Calculated properties

## amorphous In-Zn oxide (In:Zn = 1:2), In atom (neighbours O at 2.08, 2.10, 2.11 and 2.16 Å; H at 1.83 Å; nearest metal Zn at 2.85 Å; 1.83 Å from the defect) at interstitial H (charge -1; as H on metal; nearest metals In at 1.8 Å, Zn at 1.9 Å, Zn at 2.1 Å, In at 2.9 Å and In at 2.9 Å)
r2SCAN meta-GGA results
remark: such values missed their lab check, which had only other elements; a learned potential made the glass; usually not the lowest form at this charge
quadrupole coupling C_Q of ¹¹⁵In: 234 MHz
field-gradient asymmetry η: 0.29

## Cu (Fm-3m, No. 225), atomic B adsorbate on the (111)-oriented surface, unreconstructed stepped (332), close-packed B step with triangular microfacet, terraces of 11.7 Å, fcc-hollow B midway across the terrace, bonded to 3 terrace Cu, B spaced 7.6 Å along the step
r2SCAN+rVV10 on rescaled PBEsol geometries results
remark: not checked against measurements
energy relative to its best terrace site: 0.00 eV

## anosovite-type Ta3N5, potassium-for-tantalum substitution, Wyckoff position 8f, coordinated by 6 N at 2.09 Å on average
r2SCAN with HSE06 band edges results
remark: a charge may not be stable
transition level above valence band (+4/+3): 0.16 eV
transition level below conduction band (+4/+3): 2.11 eV
transition level above valence band (+3/+2): 0.33 eV
transition level below conduction band (+3/+2): 1.94 eV

## amorphous Ga-Zn oxide (Ga:Zn = 1:5), Zn atom (bonded to 4 O; 3.39 Å from the defect) at an O vacancy (charge +2; the missing O was bonded to 2 Ga and 1 Zn; nearest metals Ga at 2.1 Å, Zn at 2.6 Å, Zn at 3.0 Å, Ga at 3.3 Å and Zn at 3.4 Å)
LAK on r2SCAN geometries results
remark: such values missed their lab check; a learned potential made the glass; the sign means little, as η is near 1
quadrupole coupling C_Q of ⁶⁷Zn: -17.6 MHz

## GaP (F-43m, No. 216), P knock-on, [-0.08 -1 -0.75] knock-on in a 144-atom cell at 0 K, 4-fold coordinated by Ga, launched 33° from the vector to a bonded neighbour, initial line of flight passing 0.6 Å from the P atom 3.8 Å ahead
r2SCAN molecular dynamics results
remark: not checked against measurements
energy stored in the relaxed damage (after a recoil of 20.6 eV): 7.32 eV

## glassy Ga2O3, Ga atom (bonded to 6 O; 3.82 Å from the defect) at an O vacancy holding two H (charge +2; as one H on metal and a hydroxyl; the missing O was bonded to 3 Ga; nearest metals Ga at 1.8 Å, Ga at 1.8 Å, Ga at 2.3 Å, Ga at 2.9 Å and Ga at 3.3 Å)
r2SCAN meta-GGA results
remark: such values missed their lab check; a learned potential made the glass; the sign means little, as η is near 1
quadrupole coupling C_Q of ⁷¹Ga: -12.7 MHz
field-gradient asymmetry η: 0.96

## MoOCl4 adsorbed on Si-terminated Mo3Si(110) precovered with 17.7 Mo per nm², 1.35 nm² cell
rev-vdW-DF2 results
remark: an adsorbed state may be short-lived; it may split as it lands
shortest bond from adsorbate Mo to surface Mo: 2.75 Å
shortest bond from adsorbate Cl to surface Mo: 2.37 Å
shortest bond from adsorbate O to surface Mo: 2.04 Å
longest Mo-Cl bond length within the adsorbate: 2.58 Å
Mo-O bond length within the adsorbate: 2.22 Å

## H/Si(110) (initially one H atop each surface Si) with 3.2 × 10¹⁴ cm⁻² of added HCl, recoil ejection of H from the surface, 4.168 eV primary knock-on atom H, 0.97 Å deeper than the outermost atom, 1 H–Si bond to the slab, directed along the normal toward vacuum, 1.25 nm² cell, 0 K, one simulation
r2SCAN molecular dynamics results
magnetic moment within the H's atomic spheres (at 1.95 fs): 0.00 μB
magnetic moment within the H's atomic spheres (at 4.18 fs): 0.00 μB
magnetic moment within the H's atomic spheres (at 7.2 fs): 0.25 μB
magnetic moment within the H's atomic spheres (at 11.71 fs): 0.34 μB
magnetic moment within the H's atomic spheres (at 19.15 fs): 0.37 μB
magnetic moment within the H's atomic spheres (at 29.19 fs): 0.38 μB

## gaseous AlMePh, name: methyl(phenyl)aluminium
binary-encounter-Bethe (BEB) theory on G0W0 levels//ωB97X-D3(BJ) results
remark: not checked against measurements
total electron-impact ionization cross section at 50 eV: 20.7 Å²
total electron-impact ionization cross section at 70 eV: 21.2 Å²
total electron-impact ionization cross section at 100 eV: 20.2 Å²
total electron-impact ionization cross section at 200 eV: 15.5 Å²
total electron-impact ionization cross section at 500 eV: 8.89 Å²
total electron-impact ionization cross section at 1000 eV: 5.34 Å²

## GaN(0001) with 75% of the surface Ga atoms terminated by OH and 25% by H2O, after adsorption of 5.7 HF/nm², 1.05 nm² slab cell
r2SCAN+rVV10 results
remark: a rebuilt layer, which a real surface needn't reach; the polar slab has an unscreened field; the starting surface has a lower form
mean Bader charge before the modification (lifted surface N bonded to 3 H of the added atoms): -1.66 e
mean Bader charge after the modification (lifted surface N bonded to 3 H of the added atoms): -1.14 e
mean length of the intact back bonds to Ga before the modification (lifted surface N bonded to 3 H of the added atoms): 1.945 Å
mean length of the intact back bonds to Ga after the modification (lifted surface N bonded to 3 H of the added atoms): 2.048 Å

## surface reaction SiH3Cl* → SiH2Cl* + H* over NiSi(111) (Ni/Si termination) at an acac coverage of 1.9 per nm², 1.54 nm² cell, acac: acetylacetonate
optB88-vdW//rev-vdW-DF2 results
remark: not checked against measurements
reaction energy (each species adsorbed separately): -0.81 eV

## initially bare amorphous HfO2, then modified (O replaced by 2 Br: 0.8 per nm²), recoil ejection of HfBr from the surface, kick along the outward normal to the group HfBr as a whole with ligands that it shared with its neighbours, which has 5 Hf-O and 1 Br-Hf bonds to the surface and whose Hf lies 1.65 Å below the highest atom, 1.19 nm² cell at 0 K, one trajectory after a recoil of 20.77 eV
r2SCAN molecular dynamics results
remark: a learned potential made the glass
angle of its flight from the normal (as the HfBrO2 comes clear): 35 degrees
kinetic energy of its lateral motion (as the HfBrO2 comes clear): 0.86 eV
kinetic energy of its rotation and vibration (as the HfBrO2 comes clear): 1.25 eV
kinetic energy of the slab (as the HfBrO2 comes clear): 1.79 eV
largest displacement in the slab (as the HfBrO2 comes clear): 0.95 Å

## ordered Mg0.5Zn0.5Se (P-4m2, No. 115), gold-for-zinc substitution, chemically ordered alloy
DD-RSH-CAM results
remark: spin-orbit coupling matters here, and is left out; less sure for a partly filled d or f shell; this method missed its lab check
transition level above valence band (+1/0): 0.62 eV
transition level below conduction band (+1/0): 3.13 eV
transition level above valence band (0/-1): 1.33 eV
transition level below conduction band (0/-1): 2.42 eV

## clean Cr2O3(01-12) surface, reaction Cr(CH3COO)3* + 3 H* (on O) → Cr vacancy holding 3 H + Cr(CH3COO)3(g) at a top Cr atom (originally bonded to 5 O), 1.32 nm² slab cell
HSE06-D3(BJ)//r2SCAN+rVV10 results
remark: not checked against measurements; a state may be metastable; the last uptake includes an O atom's return to its site
desorption energy of the etch product: 5.99 eV

## a single N adatom on Ag(100)
RPBE results
remark: not checked against measurements
adsorption energy from the free atom (negative if bound): -2.303 eV

## Hf2Si2O5N2 with an amorphous structure, reaction Si-N + HBr → Si-Br + H-N of one molecule with one Si-N bond, at one 1.75 Å bond picked for a low transition state and as typical, with the attacked Si bonded to 2 O and 2 N, and the leaving N to 3 Si at angles of 110° and 120° to the bond, at the transition state
r2SCAN+rVV10 results
remark: a learned potential made the glass; other bonds change too; the attacked bond doesn't fully break; a higher saddle may lie on the way
imaginary wavenumber with the rest of the glass held still: 727 cm-1
distance from the attacked Si to the leaving N: 1.79 Å
distance from the attacked Si to the molecule's Br: 3.27 Å
distance from the molecule's Br to the transferred H: 1.65 Å
distance from the leaving N to the transferred H: 1.47 Å